crystal	space group	system	theory	remark	result
Ti$_{3}$TaMg$_{2}$C$_{2}$	No. 156	-	PET-MAD-S 1.6 (machine-learned potential)	-	heat of formation -0.55 eV per atom
CoAsS	No. 10	-	revTPSS	doubtful: it includes the strain energy of another functional's geometry	total energy with respect to the Pca21 structure 133.4 meV atom⁻¹
Ti$_{2}$Ta$_{2}$CoAl$_{7}$	No. 44	-	PET-OMat-S (machine-learned potential)	-	V/N 15.5 Å³ per atom
WTa$_{3}$S$_{7}$Te	No. 6	-	r2SCAN+rVV10	-	mean bond length between the Ta site and its 6 nearest neighbours 2.486 Å
Cs3H2F	I4/mmm	-	PBEsol	-	m$_{e}$* 0.51 mₑ
SiS$_{2}$	No. 194	-	rVV10	-	DOS within ~0.2 eV of E$_{F}$ 0.158 states/eV per atom; total energy with respect to the P6322 structure 274.0 meV atom⁻¹
ScPdSn	No. 189	uniaxial strain ∥ [0001]: -1%	PBEsol	-	V/N 18.9 Å³ per atom
NCl	No. 2	-	rev-vdW-DF2	-	V/N 23.6 Å³ per atom
AcAgTeO$_{6}$	No. 149	-	r2SCAN	doubtful: a missing or small moment may come from starting with too little spin, or none	DOS within ~0.2 eV of E$_{F}$ 0.895 states/eV per atom
NbS$_{2}$	No. 187	at 1 gigapascals	r2SCAN+D3(BJ)	-	V/N 20.3 Å³ per atom
FeCo$_{2}$Ni$_{9}$	No. 123	-	optPBE-vdW	-	heat of formation -0.01 eV per atom
NbIrCo2	Amm2	-	SOGGA	-	calculated energy gap 0.00 eV
Sr$_{5}$SSe$_{4}$	No. 71	constrained to the Ba$_{5}$SSe$_{4}$ lattice	GLLB-SC	-	calculated energy gap 4.75 eV
cubic perovskite TlMnF$_{3}$	-	-	LDA+U	-	calculated energy gap 3.08 eV
LaInS$_{2}$	No. 166	-	PBEsol	-	VRH shear modulus G 20.60 GPa; isotropic Young's modulus in the Voigt–Reuss–Hill (VRH) scheme 53.41 GPa; elastic stiffness c11 73.93 GPa; elastic stiffness c12 25.92 GPa; elastic stiffness c13 32.13 GPa
Ag$_{6}$InSn	No. 187	-	r2SCAN	-	reflectivity at 589 nm 77.13 %; n at 589 nm 1.447; extinction coefficient at 589 nm 4.396; extinction coefficient at 193 nm 1.471
Bi$_{2}$O$_{2}$ClBr	-	2D form, both in-plane lattice constants changed by +2%	PBEsol	-	E$_{strained}$ − E$_{unstrained}$ 7.544 meV atom⁻¹; mean normal membrane stress (tension positive) 2.382 N/m
Mg$_{4}$Zn$_{3}$CdSe$_{8}$	No. 5	uniaxial strain ∥ [001]: +1.5%	PBEsol	-	V/N 25.1 Å³ per atom
CaZnOTe	P63mc	-	MACE-MPA-0 (machine-learned potential)	without LO-TO splitting	highest phonon wavenumber at q = 0 (without LO–TO splitting) 553 cm-1
RhPdNi2Ge2	P4mm	-0.75% uniaxial strain along [100]	r2SCAN	-	DOS within ~0.2 eV of E$_{F}$ 0.379 states/eV per atom; E$_{strained}$ − E$_{unstrained}$ 0.278 meV atom⁻¹; σ$_{uniaxial}$ (tensile > 0) -0.791 GPa
MnCo$_{3}$Ga$_{2}$	No. 164	uniaxial strain ∥ [1-100]: -1.2%	r2SCAN	-	DOS within ~0.4 eV of E$_{F}$ 0.605 states/eV per atom; maximum atom-resolved spin moment 3.242 μ_B; E$_{strained}$ − E$_{unstrained}$ 1.136 meV atom⁻¹; σ$_{uniaxial}$ (tensile > 0) -2.853 GPa
TaMo8	I4/mmm	at 4.5 GPa	EAM (force field)	-	V/N 15.6 Å³ per atom
NpIr2Si2	P4/nmm	+0.75% uniaxial strain along [001]	PBEsol	not the ground state	net magnetic moment μ 0.69 μB per atom
Ba$_{2}$As$_{2}$O$_{7}$	No. 12	-	HSE06	-	calculated energy gap 5.50 eV
C$_{20}$H$_{24}$N$_{4}$O$_{10}$	No. 2	-	r2SCAN+D3(BJ)	doubtful: the cell isn't fully relaxed	calculated energy gap 1.83 eV
In$_{4}$BP$_{5}$	No. 119	-	r2SCAN	-	bulk elastic modulus 77 GPa
AgCu$_{2}$GaS$_{4}$	No. 31	uniaxial strain ∥ [001]: -2%	PET-OMAD-S (machine-learned potential)	-	V/N 18.7 Å³ per atom
HgZn3S4	R3m	-	r2SCAN	-	V/N 21.0 Å³ per atom
ZnIn2SnO6	R3	-	HSE06+BSE	-	reflectivity at 589 nm 13.92 %; n at 589 nm 2.190
Pt2Al3	P-3m1	-1% uniaxial strain along [11-20]	PBEsol	-	V/N 15.8 Å³ per atom
CaCoRh$_{4}$P$_{2}$	No. 71	-	PET-OMat-S (machine-learned potential)	-	heat of formation -0.69 eV per atom
Co5Ni3	Cmmm	-	LDA	-	net magnetic moment μ 1.24 μB per atom